{"compound": "otherwise clean GaAs(001)-c(4×4)α", "system": "reaction AsH3(g) + Cl* → AsH2* + HCl(g) (exchange with a surface group; the molecule's H atom bonds to the surface group's Cl atom, and the rest of the molecule stays on the surface) at a surface Ga atom, a neighbouring As bears H, the dimer is the middle one of its block, 1.28 nm² cell", "method": "r2SCAN+rVV10", "ZPE(TS) − ZPE(adsorbed state) [eV]": -0.11, "zero-point correction to E_TS, with the separated reactants as the zero of energy [eV]": -0.05, "ZPE correction to the adsorption energy of the unreacted adsorbed state [eV]": 0.06, "change in zero-point energy from the separated reactants to the separated products [eV]": -0.02}
{"compound": "4H-SiC(0001), with one H on each top Si atom", "system": "etch step (*C)3Si(OH) + H2O(g) → (*C)2Si(OH)2 + *CH (H2O breaking the Si-C back bond), 0.98 nm² cell", "method": "r2SCAN+rVV10", "remark": "on the hexagonally stacked one of this polytype's two terraces", "zero-point vibrational energy (ZPVE) correction to the barrier height from the adsorbed state [eV]": -0.07, "ZPE correction to E_TS (referenced to the separated reactants) [eV]": 0.00, "zero-point energy correction to the adsorption energy prior to reaction [eV]": 0.06, "zero-point energy difference, product minus isolated reactants [eV]": 0.13}
{"compound": "α-cristobalite SiO2(101) with 4.9 NH2 per 100 Å²", "system": "etch step (*O)2SiF2 + HF(g) → (*O)SiF3 + *OH (HF breaking the Si-O back bond; once the site has reacted with 1 HF), A_cell = 1.63 nm²", "method": "r2SCAN+rVV10", "remark": "the surface is metastable, as it has a lower form", "zero-point vibrational energy (ZPVE) correction to the barrier height from the adsorbed state [eV]": -0.07, "ZPE correction to E_TS (referenced to the separated reactants) [eV]": 0.01, "zero-point energy correction to the adsorption energy prior to reaction [eV]": 0.08, "zero-point energy difference, product minus isolated reactants [eV]": 0.10}
{"compound": "unpassivated NiO(100) surface", "system": "etch step COF2(g) → COF (on 1 Ni and 1 O) + F (on 2 Ni), with the surface's Ni-O parted (COF2 breaking its C-F bond), 1.38 nm² slab cell", "method": "r2SCAN+rVV10", "remark": "no Hubbard U; the path starts from an adduct; the saddle covers only a later part of the step; the saddle covers only part of the step; the saddle may be that of another motion", "ΔE_ZPE for the barrier measured from the adsorbed state [eV]": 0.00}
{"compound": "clean Al(111)", "system": "etch step CF4(g) → CF2 (on 1 Al) + 2 F (each on 1 Al) (CF4 breaking its C-F bond), 1.10 nm² slab cell", "method": "r2SCAN+rVV10", "ΔE_ZPE for the barrier measured from the adsorbed state [eV]": -0.08, "ZPE(TS) − ZPE(separated reactants) [eV]": -0.07, "ZPE correction to the adsorption energy before reaction [eV]": 0.01, "difference in zero-point vibrational energy between the product and the separated reactants [eV]": -0.12}
{"compound": "Si(100)-(2×1), with one F on each dimer atom", "system": "etch step F2(g) → F (on a further Si) + F (on the site's neighbour Si and the site's own Si), with the surface's Si-Si (the named bond) parted (the first reaction of F2 near the Si-Si back bond of (*Si)2(*SiF)SiF; biaxially strained by -2%), 1.14 nm² cell", "method": "r2SCAN+rVV10", "zero-point vibrational energy (ZPVE) correction to the barrier height from the adsorbed state [eV]": -0.01, "ZPE correction to E_TS (referenced to the separated reactants) [eV]": -0.01, "zero-point energy correction to the adsorption energy prior to reaction [eV]": 0.01, "zero-point energy difference, product minus isolated reactants [eV]": 0.05}
{"compound": "Ge(110), with one H on each top Ge atom", "system": "etch step (*Ge)(*GeH)Ge(OH)2 + H2O(g) + H2O(g) → (*Ge)Ge(OH)3 + *GeH2 + H2O(g) (H2O breaking the Ge-Ge chain bond, with a second H2O as the proton's relay; once the site has reacted with 1 H2O), 1.36 nm² cell", "method": "r2SCAN+rVV10", "remark": "the saddle covers only a later part of the step", "zero-point vibrational energy (ZPVE) correction to the barrier height from the adsorbed state [eV]": -0.12, "ZPE correction to E_TS (referenced to the separated reactants) [eV]": 0.07}
{"compound": "hydroxylated α-Al2O3(0001), with 15.3 bridging OH per nm²", "system": "reaction O-H* + LaCp3 → O-La(C5H5)2* + CpH (first ligand exchange), A_cell = 1.37 nm²", "method": "r2SCAN+rVV10", "ZPE contribution to E_a (from the adsorbed state) [eV]": -0.14, "ΔZPE‡ relative to the separated reactants [eV]": -0.15, "ZPE(separated products) − ZPE(separated reactants) [eV]": -0.05}
{"compound": "clean InAs(001) beta2(2x4)", "system": "reaction H2S(g) → SH* + H* (dissociative adsorption; SH goes to the In atom and H to the As atom) at a threefold atom at the trench's edge and the dimer atom that it bears (bare In and bare As), in-plane supercell area 2.96 nm²", "method": "r2SCAN+rVV10", "ZPE(TS) − ZPE(adsorbed state) [eV]": -0.10, "zero-point correction to E_TS, with the separated reactants as the zero of energy [eV]": -0.04, "ZPE correction to the adsorption energy of the unreacted adsorbed state [eV]": 0.06, "zero-point vibrational contribution to the energy of reaction, with the separated reactants as the zero of energy and the product as the final state [eV]": 0.04}
{"compound": "NH2/NH-terminated β-Si3N4(0001) (6.0 and 6.0 nm⁻², respectively)", "system": "reaction N-SiH2(NMe2)* + NH3 → N-SiH2(NH2)* + HNMe2 (co-reactant's ligand exchange; following N-H* + SiH2(NMe2)2 → N-SiH2(NMe2)* + HNMe2; the grafted Si is bonded to one NH of the surface), A_cell = 1.50 nm²", "method": "r2SCAN+rVV10", "ZPE contribution to E_a (from the adsorbed state) [eV]": -0.04, "ΔZPE‡ relative to the separated reactants [eV]": -0.02, "ZPE correction to the pre-reaction adsorption energy [eV]": 0.03, "ZPE(separated products) − ZPE(separated reactants) [eV]": 0.04}
{"compound": "GaN(0001) with three Cl for every four top Ga atoms", "system": "ligand transfer Cl* + Hhfac → hfac* + HCl, which hands hfac to a top Ga atom (originally bonded to 3 N and 2 Cl), 1.05 nm² slab cell", "method": "r2SCAN+rVV10", "remark": "the polar slab has an unscreened field", "ΔE_ZPE for the barrier measured from the adsorbed state [eV]": -0.08, "ZPE(TS) − ZPE(separated reactants) [eV]": -0.08, "ZPE correction to the adsorption energy before reaction [eV]": 0}
{"compound": "amorphous Si2N2O surface with 1.7 NH2/nm², 3.4 OH/nm² and 3.4 NH/nm²", "system": "etch step (*NH)2(*O)Si(OH) + HF(g) + NH3(g) → (*NH)2(*O)SiF + H2O(g) + NH3(g) (HF replacing OH, with NH3 as the proton's relay), cleavage of the 1.62 Å bond of the Si initially coordinated by O at 1.62 and 1.66 Å and N at 1.70 and 1.73 Å, cell area 1.18 nm²", "method": "r2SCAN+rVV10", "remark": "a proton is already shared or passed in the adsorbed state; one patch of a glass that a learned potential made; one site of one small amorphous model; the saddle covers only a later part of the step; the surface is metastable, as it has a lower form", "zero-point vibrational energy (ZPVE) correction to the barrier height from the adsorbed state [eV]": -0.02}
{"compound": "H-covered AlN(0001)", "system": "reaction B(C2H5)3(g) + H* → B(C2H5)2* + C2H6(g) (exchange with a surface group; the molecule's C atom bonds to the surface group's H atom, and the rest of the molecule stays on the surface) at a surface Al atom, H on three top atoms in four, 1.00 nm² cell", "method": "r2SCAN+rVV10", "ZPE contribution to E_a (from the adsorbed state) [eV]": 0.02, "ΔZPE‡ relative to the separated reactants [eV]": 0.03, "ZPE correction to the pre-reaction adsorption energy [eV]": 0.01, "ZPE(separated products) − ZPE(separated reactants) [eV]": 0.00}
{"compound": "hydroxylated monoclinic HfO2(-111) with 2.3 terminal OH, 2.3 bridging OH and 2.3 H2O per nm²", "system": "reaction O-H* + AlMe2(OiPr) → O-AlMe(OiPr)* + CH4 (first ligand exchange), in-plane supercell area 1.31 nm²", "method": "r2SCAN+rVV10", "remark": "other bonds change too", "ZPE(TS) − ZPE(adsorbed state) [eV]": -0.08, "ZPE correction to the adsorption energy of the unreacted adsorbed state [eV]": 0.05}
{"compound": "otherwise clean Ge(111)-2×2 with adatoms", "system": "reaction H* + H* → H2(g) (recombinative desorption) at an adatom and the nearest rest atom (Ge-H and Sn-H), in-plane supercell area 1.66 nm²", "method": "r2SCAN+rVV10", "change in activation barrier due to zero-point energy [eV]": -0.07, "change in zero-point energy on reaction to the separated products [eV]": -0.10}
{"compound": "Pd(111) with 3.8×10¹⁴ Cl/cm² on its terrace", "system": "etch step *PdCl + *Cl → PdCl2(g) (the Pd is an adatom, and takes Cl from the terrace), 1.05 nm² slab cell", "method": "r2SCAN+rVV10", "remark": "r2SCAN+rVV10's magnetism here may be an artefact; the saddle may be that of another motion", "change in zero-point energy from initial state to transition state [eV]": 0.00}
{"compound": "bare Pt(111)", "system": "reaction NH2* → NH* + H* (ligand's decomposition on a metal; following NH3 → NH2* + H), 1.07 nm² cell", "method": "r2SCAN+rVV10", "remark": "its electronic state is in doubt", "change in activation barrier due to zero-point energy [eV]": -0.19, "zero-point vibrational energy (ZPVE) correction to the reaction energy [eV]": -0.13}
{"compound": "otherwise H-covered Al0.5Ga0.5N(0001)", "system": "reaction NH2* + H* → NH3(g) (recombinative desorption) at two neighbouring top atoms (Ga-NH2 and Ga-H), H on three top atoms in four, 1.02 nm² cell", "method": "r2SCAN+rVV10", "remark": "one random arrangement of the alloy; the surface rearranged as it relaxed", "zero-point correction to the activation barrier (from the start of the path) [eV]": -0.10}
{"compound": "a-InGaZnO4 (6.9 OH/nm²)", "system": "reaction O-H* + ZrCl4 → O-ZrCl3* + HCl (first ligand exchange), A_cell = 1.16 nm²", "method": "r2SCAN+rVV10", "remark": "one patch of a glass that a learned potential made; other bonds change too", "ZPE contribution to E_a (from the adsorbed state) [eV]": -0.15, "ΔZPE‡ relative to the separated reactants [eV]": -0.12, "ZPE(separated products) − ZPE(separated reactants) [eV]": -0.11}
{"compound": "β-ZrF4 (100) surface", "system": "ligand transfer F* + SiCl4 → Cl* + SiFCl3, which hands Cl to a top Zr atom (originally bonded to 6 F; already with 2 Cl in place of as many F), 1.54 nm² slab cell", "method": "r2SCAN+rVV10", "ΔE_ZPE for the barrier measured from the adsorbed state [eV]": -0.01, "ZPE(TS) − ZPE(separated reactants) [eV]": 0.01, "ZPE correction to the adsorption energy before reaction [eV]": 0.02}
{"compound": "fluorinated anatase TiO2 (101) surface, F coverage 5.2 nm⁻² terminal and 5.2 nm⁻² bridging", "system": "etch step *TiF + *O + HF(g) + H2O(g) → *TiF-F + *O-H + H2O(g), where F is shared with Ti (HF splitting its H-F bond over TiF and O, with H2O as the proton's relay), at a site with one Ti that starts bonded to O at 1.86, O at 1.93, O at 1.93, O at 1.96, O at 2.00 and F at 1.98 Å, 1.16 nm² cell", "method": "r2SCAN+rVV10", "remark": "the saddle covers only a later part of the step", "zero-point correction to the activation barrier (from the start of the path) [eV]": -0.07, "ZPE correction to E_TS (referenced to the separated reactants) [eV]": 0.16}
{"compound": "hydroxylated hexagonal La2O3(0001) (10.0 OH nm⁻²)", "system": "reaction O-H* + ZnEt2 → O-ZnEt* + C2H6 (first ligand exchange), in-plane supercell area 1.20 nm²", "method": "r2SCAN+rVV10", "ZPE(TS) − ZPE(adsorbed state) [eV]": -0.09, "zero-point correction to E_TS, with the separated reactants as the zero of energy [eV]": -0.10, "ZPE correction to the adsorption energy of the unreacted adsorbed state [eV]": -0.01, "change in zero-point energy from the separated reactants to the separated products [eV]": 0.02}
{"compound": "adsorbate-free m-ZrO2(001)", "system": "etch step Br2(g) → Br (on 1 O) + Br (on 2 Zr), with the surface's O-Zr and Zr-O formed, and O-Zr and Zr-O parted (Br2 breaking its Br-Br bond), 1.07 nm² slab cell", "method": "r2SCAN+rVV10", "remark": "the saddle covers only a later part of the step; the saddle may be that of another motion; the surface is metastable, as it has a lower form", "ZPE(TS) − ZPE(IS), with IS the start of the reaction path [eV]": 0.00, "ZPE(TS) − ZPE(separated reactants) [eV]": 0.03}
{"compound": "InP(100)-(2×2), ending in P dimers with one H each", "system": "etch step *In + *PH + HF(g) + HF(g) → *In-F + *PH-H + HF(g) (HF splitting its H-F bond over In and PH, with a second HF as the proton's relay), 1.39 nm² cell", "method": "r2SCAN+rVV10", "remark": "the relay never takes the proton", "ΔE_ZPE for the barrier measured from the adsorbed state [eV]": -0.08, "ZPE(TS) − ZPE(separated reactants) [eV]": 0.04}
{"compound": "hydroxylated rutile SnO2(110) with 4.7 terminal OH and 4.7 bridging OH per nm²", "system": "reaction O-In(acac)2* + H2O → O-In(OH)(acac)* + Hacac (co-reactant's ligand exchange; following O-H* + In(acac)3 → O-In(acac)2* + Hacac; the grafted In is bonded to one O and one OH of the surface), in-plane supercell area 1.29 nm²", "method": "r2SCAN+rVV10", "remark": "sensitive to the slab's thickness", "ZPE(TS) − ZPE(adsorbed state) [eV]": -0.03, "zero-point correction to E_TS, with the separated reactants as the zero of energy [eV]": 0.09, "ZPE correction to the adsorption energy of the unreacted adsorbed state [eV]": 0.12}
{"compound": "GaP(110) (clean surface)", "system": "etch step *GaCl + Cl2(g) → *GaCl-Cl + Cl (on 1 P), where Cl is shared with Ga (Cl2 splitting its Cl-Cl bond; once the site has reacted with 1 Cl2), A_cell = 1.25 nm²", "method": "r2SCAN+rVV10", "remark": "the molecule first splits at other atoms; the saddle covers only a later part of the step", "zero-point correction to the activation barrier (from the start of the path) [eV]": -0.02, "ZPE correction to E_TS (referenced to the separated reactants) [eV]": 0.02}
{"compound": "(10-14) surface of MgCl2", "system": "ligand transfer Cl* + BBr3 → Br* + BClBr2, which hands Br to a top Mg atom (originally bonded to 5 Cl), 1.56 nm² slab cell", "method": "r2SCAN+rVV10", "remark": "the saddle may be that of another motion", "ΔE_ZPE for the barrier measured from the adsorbed state [eV]": 0.00, "ZPE(TS) − ZPE(separated reactants) [eV]": 0.01}
{"compound": "unmodified β-Ga2O3(010) surface", "system": "ligand transfer O* + TiF4 → O-TiF3* + F*, which hands F to a top Ga atom (originally bonded to 3 O), 1.37 nm² slab cell", "method": "r2SCAN+rVV10", "remark": "the saddle may be that of another motion; the surface is metastable, as it has a lower form", "ΔE_ZPE for the barrier measured from the adsorbed state [eV]": -0.01, "ZPE(TS) − ZPE(separated reactants) [eV]": 0.05}
{"compound": "clean Ti(0001)", "system": "reaction ZnEt2 → ZnEt* + Et* (dissociative adsorption), in-plane supercell area 1.19 nm²", "method": "r2SCAN+rVV10", "remark": "may bind too weakly, as it quenches the slab's magnetism in r2SCAN+rVV10; r2SCAN+rVV10's magnetism here may be an artefact", "ZPE(TS) − ZPE(adsorbed state) [eV]": -0.09, "ZPE correction to the adsorption energy of the unreacted adsorbed state [eV]": -0.03}
{"compound": "clean Co(0001)", "system": "reaction H2O → OH* + H* (dissociative adsorption), in-plane supercell area 0.84 nm²", "method": "r2SCAN+rVV10", "ZPE(TS) − ZPE(adsorbed state) [eV]": -0.21, "zero-point correction to E_TS, with the separated reactants as the zero of energy [eV]": -0.13, "ZPE correction to the adsorption energy of the unreacted adsorbed state [eV]": 0.07, "zero-point vibrational contribution to the energy of reaction, with the separated reactants as the zero of energy and the product as the final state [eV]": -0.04}
{"compound": "cubic (zinc-blende) ZnS(110) with one H2S per top Zn, 1/3 dissociated as SH + H", "system": "etch step *Zn + *SH + HCl(g) + H2O(g) → *Zn-Cl + H2O(g) + H2S(g) (HCl turning SH into H2S, with H2O as the proton's relay), 1.22 nm² slab cell", "method": "r2SCAN+rVV10", "remark": "the reference surface relaxed to a lower form", "ΔE_ZPE for the barrier measured from the adsorbed state [eV]": -0.01, "ZPE(TS) − ZPE(separated reactants) [eV]": 0.13, "zero-point correction to the joint adsorption energy of both molecules before they react [eV]": 0.13, "ΔE_ZPE for the reaction, from isolated reactants to isolated products [eV]": 0.00}
{"compound": "Si0.5Ge0.5 (001) 2x1, clean, fully strained to Si, in-plane strain −2.0%", "system": "reaction PH3(g) → PH2* + H* (dissociative adsorption; PH2 goes to the Si atom and H to the Ge atom) at the two atoms of one dimer (bare Si and bare Ge), in-plane supercell area 2.36 nm²", "method": "r2SCAN+rVV10", "remark": "one random arrangement of the alloy", "ZPE(TS) − ZPE(adsorbed state) [eV]": -0.11, "zero-point correction to E_TS, with the separated reactants as the zero of energy [eV]": -0.01, "ZPE correction to the adsorption energy of the unreacted adsorbed state [eV]": 0.10, "zero-point vibrational contribution to the energy of reaction, with the separated reactants as the zero of energy and the product as the final state [eV]": 0.05}